Dy2Te5O13 (P-1, #2)
functional: r2SCAN+rVV10
first-neighbor distance r(Te–O): 1.86 Å
first-neighbor distance r(Dy–O): 2.20 Å

C16H10ClNO2 (P-1, #2)
functional: r2SCAN+rVV10
first-neighbor distance r(C–H): 1.08 Å
first-neighbor distance r(C–O): 1.21 Å
first-neighbor distance r(C–N): 1.29 Å
C–C nearest-neighbor distance: 1.37 Å
first-neighbor distance r(C–Cl): 1.73 Å

cesium potassium cadmium fluoride Cs2KCdF6 (Fm-3m, #225)
functional: DFT-r2SCAN
first-neighbor distance r(Cd–F): 2.13 Å
first-neighbor distance r(K–F): 2.51 Å
first-neighbor distance r(Cs–F): 3.29 Å

V5W4Pd intermetallic (P4/mmm, #123)
functional: DFT-r2SCAN
first-neighbor distance r(V–W): 2.61 Å
first-neighbor distance r(V–Pd): 2.70 Å

Sc4AlC2S (P-6m2, #187)
functional: DFT-r2SCAN
first-neighbor distance r(Sc–C): 2.30 Å
first-neighbor distance r(Sc–S): 2.64 Å
first-neighbor distance r(Sc–Al): 3.18 Å

MnSO3·3H2O (P21/c)
functional: r2SCAN+U+rVV10
first-neighbor distance r(H–O): 0.98 Å
first-neighbor distance r(S–O): 1.53 Å
first-neighbor distance r(Mn–O): 2.14 Å

CuAg8 (C2/m)
functional: DFT-r2SCAN
first-neighbor distance r(Cu–Ag): 2.74 Å
Ag–Ag nearest-neighbor distance: 2.81 Å

AmS2O9 (P-1, #2)
functional: DFT-r2SCAN
first-neighbor distance r(S–O): 1.42 Å
first-neighbor distance r(Am–O): 1.71 Å

potassium mercury protactinium selenide K3Hg2PaSe6 (C2/m, #12)
functional: r2SCAN+rVV10
first-neighbor distance r(Hg–Se): 2.52 Å
first-neighbor distance r(Pa–Se): 2.65 Å
first-neighbor distance r(K–Se): 3.17 Å

Mg2SbS (R-3m, #166)
functional: DFT-r2SCAN
first-neighbor distance r(Mg–S): 2.62 Å
first-neighbor distance r(Mg–Sb): 2.96 Å

Mo2Co intermetallic (I4/mcm, #140)
functional: DFT-r2SCAN
Co–Co nearest-neighbor distance: 2.39 Å
first-neighbor distance r(Mo–Co): 2.53 Å

Sr2MnCrCmO7 (I4mm, #107)
functional: r2SCAN+U
first-neighbor distance r(Mn–O): 1.90 Å
first-neighbor distance r(Cr–O): 1.92 Å
first-neighbor distance r(Sr–O): 2.45 Å
d_NN(Cm–O): 2.60 Å